1. Sb2SiO5 (C2/c): r²SCAN, of the electrons alone, at long wavelengths Δn 0.122, refraction index 2.051
2. SnB5O7F3 (Cmc21): DFT (r2SCAN) ΔEf -2.58 eV per atom
3. CaAl3B (I4mm): DFT (r2SCAN) ρ 2.66 g/cc, formation energy with respect to competing phases 135 meV/atom, total DOS at the Fermi energy 0.17 per eV per atom
4. Ba3Hf2SbO9 (P3m1): r²SCAN with independent particles and HSE06's gap, at 589 nm refractive-index anisotropy Δn at 589 nm (when below the direct energy gap) 0.030, refractive index at 589 nm (for photon energies below the direct gap) 2.16
5. Na2BeFeF6 (Immm): r²SCAN+U ρ 3.46 g/cc, formation energy with respect to competing phases 149 meV/atom
6. Sn2SbSF5 (Pm): an independent-particle absorption spectrum (r²SCAN, shifted to HSE06's gap) birefringence Δn at 589 nm 0.337, 589 nm refractive index 2.10, calculated offset of the absorption edge above Eg 0.02 eV
7. Y2BiI (P4/mmm): DFT (r2SCAN) atomic volume 30.6 Å³ per atom
8. NaLaHgI6 (P3): r²SCAN with spin-orbit coupling spin splitting at the top of the valence band with the r2SCAN meta-GGA 8 meV, Rashba parameter at the VBM (r2SCAN) 0.06 eV Å, r2SCAN share of the spin texture along one axis near the VBM 100 %, overall proportion of VBM spin polarization along one axis from r2SCAN 100 %, CB-edge spin splitting Δc from r2SCAN 66 meV
9. CaHfRu6B4 (Pmmm): DFT (r2SCAN) total solar absorptance of a smooth, flat surface 40 %, plasmonic figure of merit −ε′/ε″ at 800 nm 0.72, reflectance at 800 nm 66 %, visible light transmittance of a film 10 nm thick 33 %, polarised reflectance contrast ΔR at 800 nm 21 points
10. K5Sb4 (C2/m): r²SCAN+rVV10 optical transmission window width above the lowest-energy plasmon 1.14 eV, hyperbolic bandwidth 0.29 eV, metric chroma (C*) 3, lightness index L* 57, CIE a* 3, b* (yellowness/blueness) 0.00
11. InSnF3 (P4mm): r²SCANh calculated Eg^dir 4.34 eV, ρ 4.53 g/cc
12. ScRuSb (Pnma), element: Sb: r²SCAN, harmonic minimum optical phonon frequency at q = 0 (r2SCAN, imaginary given as negative) 66 1/cm, highest Γ-point phonon frequency without LO-TO splitting (r2SCAN) 257 1/cm, lowest phonon frequency at cell-doubling wave vectors from r2SCAN (negative values denote imaginary modes) 55 1/cm, r2SCAN imaginary soft-mode frequency (most negative value, 0 if none) 0 1/cm, highest frequency in the r²SCAN phonon dispersion 268 1/cm, r²SCAN mean phonon frequency 171 1/cm